Relaxed structures from a DFT study of the reaction CO2* → CO* + O* on Ir(211) precovered with 9.1 O per nm²

They can include metastable forms and reference structures, such as a clean host or a free molecule. Learned potentials proposed many of the starting structures, and made any amorphous part.

A slab (Ir72O10), relaxed in rev-vdW-DF2 with the first 36 atoms held:
82
Lattice="10.5678 0 0 -2.1136 10.3543 0 0 0 25" pbc="T T F"
Ir 9.511 0.863 6
Ir 7.397 2.589 6
Ir 5.284 4.314 6
Ir 3.17 6.04 6
Ir 1.057 7.766 6
Ir -1.057 9.492 6
Ir 3.523 0 6.788
Ir 1.409 1.726 6.788
Ir -0.705 3.451 6.788
Ir 7.75 5.177 6.788
Ir 5.636 6.903 6.788
Ir 3.523 8.629 6.788
Ir 5.988 0.863 7.575
Ir 3.875 2.589 7.575
Ir 1.761 4.314 7.575
Ir -0.352 6.04 7.575
Ir 8.102 7.766 7.575
Ir 5.988 9.492 7.575
Ir 0 0 8.363
Ir 8.454 1.726 8.363
Ir 6.341 3.451 8.363
Ir 4.227 5.177 8.363
Ir 2.114 6.903 8.363
Ir 0 8.629 8.363
Ir 2.466 0.863 9.151
Ir 0.352 2.589 9.151
Ir 8.806 4.314 9.151
Ir 6.693 6.04 9.151
Ir 4.579 7.766 9.151
Ir 2.466 9.492 9.151
Ir 7.045 0 9.938
Ir 4.932 1.726 9.938
Ir 2.818 3.451 9.938
Ir 0.705 5.177 9.938
Ir -1.409 6.903 9.938
Ir 7.045 8.629 9.938
Ir 9.493 0.854 10.697
Ir 7.399 2.576 10.7
Ir 5.276 4.307 10.71
Ir 3.162 6.024 10.707
Ir 1.044 7.755 10.742
Ir -1.061 9.468 10.722
Ir 3.53 0.009 11.448
Ir 1.384 1.713 11.512
Ir 9.858 3.451 11.508
Ir 7.745 5.144 11.494
Ir 5.638 6.908 11.472
Ir 3.521 8.624 11.487
Ir 5.97 0.84 12.3
Ir 3.882 2.587 12.273
Ir 1.782 4.337 12.262
Ir -0.353 6.063 12.277
Ir 8.114 7.769 12.282
Ir 5.985 9.479 12.299
Ir 8.405 10.349 13.049
Ir 8.459 1.714 13.075
Ir 6.332 3.432 13.052
Ir 4.222 5.189 13.13
Ir 2.138 6.865 13.093
Ir -0.029 8.601 13.21
Ir 6.631 6.004 13.817
Ir 4.654 7.648 13.84
Ir 2.361 9.543 13.814
Ir 2.433 0.809 13.869
Ir 0.328 2.565 13.895
Ir 8.74 4.242 13.905
Ir 2.825 3.517 14.58
Ir 0.826 5.157 14.607
Ir 9.081 6.939 14.648
Ir 7.264 0.286 14.742
Ir 5.07 1.803 14.659
Ir 7.077 8.746 14.688
O 0.645 9.431 14.954
O 3.827 8.929 15.077
O 1.584 1.903 15.339
O 7.773 5.359 15.321
O -0.545 3.651 15.359
O 0.085 6.458 15.747
O 4.168 3.057 15.857
O 6.319 1.359 16.043
O 8.337 8.135 15.995
O 6.404 9.956 16.023
